DFT results

Calculations on a cadmium-for-aluminum substitution in Al4 Ni3 Pt1 (I4/mmm, no. 139) (1/16 substitution) with DFT-PBEsol yield an electronic DOS in a window of about ±0.4 eV centered on the Fermi energy of 0.451 states/eV per atom.